First-principles data

HSE06 (VASP, on a learned potential's structure) predicts that the interfacial O-Si⁴⁺-O hop of Ge in Si(110)/SiO2 (model D, site 28, θ(Si-O-Si) = 158°, 135°) has a reaction energy of the hop of -0.850 eV.